Q: What does rev-vdW-DF2 give for atomic H adsorbed on Al/Ir-terminated IrAl(110) precovered with 4.9 I per nm² (1.02 nm² cell)?
A: The smallest bond length between H of the adsorbate and Ir of the surface is 1.63 Å.